DFT results

compound	space group	theory	E$_{f}$ [eV per atom]	observed
orthorhombic potassium sulfate	No. 62	r2SCAN+D4	-2.08	formation enthalpy = -1437.8 kJ/mol (arcanite, 298 K)